With LAK on r2SCAN geometries, we obtain for an H atom (of a hydroxyl; nearest O at 0.983 and 1.86 Å; its O has Ga at 1.88 Å (which has 4 O), In at 2.17 Å (5 O)) at an O vacancy holding two H (charge +2; as one H on metal and a hydroxyl; the missing O was bonded to 1 In and 2 Ga; nearest metals Ga at 1.9 Å, In at 1.9 Å, Ga at 3.1 Å, Ga at 3.2 Å and Ga at 3.6 Å) in a-InGaZnO (In:Ga:Zn = 2:3:1) (remark: such values missed their lab check, which had only other elements; a learned potential made the glass; includes a lasting rearrangement of the glass) a ²H quadrupolar coupling constant (C_Q) of 0.238 MHz and an asymmetry ηQ of the quadrupole coupling tensor of 0.13.

Calculations on N on O's site next to Ti on Hf's site in HfZrO4 [Pc] (polar orthorhombic phase, Hf and Zr in alternate (001) planes, charge 0, spin 1/2, on the O site with 2 Hf and 1 Zr at a mean 2.11 Å, about C1 symmetry, nucleus: N with 1 Ti at 1.94 Å, 1 Hf at 2.26 Å and 1 Zr at 2.29 Å, part of the defect and with the most spin) with HSE06 (remark: this charge is never the stable one) yield an isotropic ¹⁴N hfcc of 21.0 MHz, a dipolar hyperfine coupling T of ¹⁴N (A∥ = A_iso + 2T) of 36.7 MHz, a ¹⁴N NQCC of 5.50 MHz, an asymmetry of the EFG tensor of 0.08, an atomic spin population (Voronoi partitioning) of 0.846 electrons and an atomic s spin population ρs (PAW sphere) of 0.018 electrons.

Calculations on vacancy-assisted La migration in IrO2 [P42/mnm, no. 136] (substitutional on the Ir site, paired with V_Ir) with optB86b-vdW on r2SCAN geometries (remark: not checked against measurements; a structure wasn't relaxed in its final electronic state; the host rearranges differently round the pair and the lone vacancy) yield a vacancy–solute binding energy, positive for attraction of 1.21 eV.

Calculations on Ga_Al-V_Al in α-Al2O3 (charge -1, spin 1, about C1 symmetry, nucleus: Al with 6 O at 1.89 to 1.94 Å, part of the defect, 3.74 Å from the atom with the most spin) with HSE06 (remark: the isotropic part lacks core polarization) yield a smallest-magnitude principal value of the ²⁷Al hyperfine tensor of 0.23 MHz, an aluminum-27 A-tensor principal value ranked second by magnitude of -0.55 MHz and a largest-magnitude principal value of the ²⁷Al hyperfine tensor of -0.68 MHz.